PET-OMAD-S (machine-learned potential) predicts that Sn2GaAlBa2H2 [P3m1, no. 156] (+0.75% uniaxial strain along [0001]) has a cell volume per atom of 23.4 Å3/atom.
BEEF-vdW gives In3GaP3As [Amm2] a cell volume per atom of 26.1 Å3/atom.
DFT-PBEsol gives chalcopyrite AlCuTe2 (-3% biaxial strain in the (001) plane) a cell volume per atom of 26.2 Å3/atom.
DFT-PBEsol predicts that Ga6InAs7 [R3m, no. 160] has a cell volume per atom of 23.5 Å3/atom.